When Cu3AgCd2Ge2S4Se4 [C2] is calculated with SCAN0 (remark: doubtful: it includes the strain energy of another functional's geometry), the mixing energy relative to Cu₂CdGeS₂Se₂ and Ag₂CdGeS₂Se₂ in the Fmm2 structure is 4.820 meV per atom.